DFT results

| crystal | space group | functional | result |
|---|---|---|---|
| Rb2NaAmBr6 | Fm-3m | r2SCAN+rVV10 | absolute value of the spin moment μS at the Am site (SOC included) 5.62 Bohr magnetons; spin contribution to the total magnetic moment with SOC 5.84 μB per formula unit |
| CePt5 | P6/mmm | r2SCAN meta-GGA | absolute value of the spin moment μS at the Ce site (SOC included) 0.83 Bohr magnetons |